| Crystal | System | Theory | Remark | Electric quadrupole interaction constant C_Q(⁶⁷Zn) [MHz] |
|---|---|---|---|---|
| non-crystalline In–Ga–Zn oxide with [In]:[Ga]:[Zn] = 1:1:2 | Zn atom (bonded to 4 O; 3.60 Å from the defect) at an O vacancy holding one H (charge +1; as H on metal; the missing O was bonded to 2 In and 2 Zn; nearest metals In at 1.9 Å, Zn at 2.5 Å, In at 2.6 Å, Zn at 3.0 Å and Zn at 3.4 Å) | HSE06 on r2SCAN geometries | such values missed their lab check; a learned potential made the glass | 20.3 |